crystal & system & theory & remark & quadrupole coupling C_Q of ¹⁷O [MHz] & field-gradient asymmetry η \\
\hline
amorphous InGaZnO4 & O atom (bonded to 3 In and 1 Zn; to 3 In without the defect; 3.97 Å from the defect) at interstitial H (charge +1; as a hydroxyl; nearest metals Ga at 2.4 Å, Zn at 2.4 Å, Zn at 2.5 Å, Zn at 2.8 Å and Ga at 2.9 Å) & r2SCAN meta-GGA & such values missed their lab check; a learned potential made the glass & 3.18 & 0.43 \\